Computed values

1. zinc-blende MgSe in F-43m: hybrid DFT (HSE06) computed Eg (direct) 3.60 eV, computed Eg^SOC 3.46 eV, ρ_calc 3.24 g/cm³, signed distance to the hull of all other phases (positive above) 6 meV atom⁻¹ [lab value: band gap = 4.05 eV (zinc blende, 300 K); MgSe (phase not stated): density = 4.21 g/cm³]
2. LiSr₁₅(O₂)₁₆ in P1, No. 1: r2SCAN0 (remark: the magnetic order is undecided) magnetization M 0.02 μ_B/atom
3. Bi₂Cu₄O₅ in C2, No. 5: DFT (r2SCAN) shear modulus G 20 GPa, E 52 GPa
4. KZnP in P6₃/mmc, No. 194: DFT (r2SCAN) ρ_calc 3.11 g/cm³, signed distance to the hull of all other phases (positive above) -106 meV atom⁻¹, E_coh 2.50 eV per atom
5. BeSc2Te4 in Pnma, (001) surface: r2SCAN+rVV10 specific surface energy 0.56 J m-2
6. Na₃SbO in P2₁, No. 4: r2SCAN+rVV10 ρ_calc 3.24 g/cm³, E_coh 2.88 eV per atom
7. CsBaH₃ in Pnma, No. 62: DFT (r2SCAN) bulk modulus 16 GPa
8. zirconium diselenide (ZrSe₂) in Cmcm, No. 63: r2SCAN+rVV10 formation energy per atom -1.45 eV per atom